Formula  Space group  Theory  Remark  Highest-frequency Γ mode without LO–TO splitting [cm^-1]
Mn3Ru  Pm-3m, no. 221  PET-OMat-S (machine-learned potential)  without LO-TO splitting  243